Simulation summary

formula  space group  system  theory  remark  result
MgZnO<sub>2</sub>  Pmc2<sub>1</sub>  Li substituting for Zn (Li<sub>Zn</sub>), an ordered alloy  HSE06  -  d<sub>min</sub>(Li–O), q = +1 1.85 Å; Li displacement from the ideal lattice site, charge state +1 0.31 Å; d<sub>min</sub>(Li–O), q = 0 1.90 Å; Li displacement from the ideal lattice site, charge state 0 0.28 Å; d<sub>min</sub>(Li–O), q = -1 1.98 Å; Li displacement from the ideal lattice site, charge state -1 0.01 Å
ZrSiO4  I41/amd  Li on Si's site  r2SCAN  this charge state isn't settled  d<sub>min</sub>(Li–O), q = +3 1.78 Å; Li displacement from the ideal lattice site, charge state +3 1.83 Å; d<sub>min</sub>(Li–O), q = +2 1.77 Å; Li displacement from the ideal lattice site, charge state +2 1.88 Å; d<sub>min</sub>(Li–O), q = +1 1.75 Å; Li displacement from the ideal lattice site, charge state +1 1.76 Å